First-principles data

- tetragonal YSi2(001) on a cubic ScN(100) substrate: r2SCAN+rVV10 minimum atom–atom distance between film and substrate 1.80 Å, interface dipole 1.34 eV
- Im-3m Ta(110) on F-43m InSb(110): r2SCAN+rVV10 minimum atom–atom distance between film and substrate 2.79 Å, interface dipole 0.971 eV
- hexagonal Hf(0001) on a cubic InP(111)B substrate: r2SCAN+rVV10 minimum atom–atom distance between film and substrate 2.57 Å, interface dipole -0.578 eV
- monoclinic Nb6C5(110) on a trigonal Ge2Sb2Te5(0001) substrate: r2SCAN+rVV10 minimum atom–atom distance between film and substrate 2.84 Å, interface dipole -1.05 eV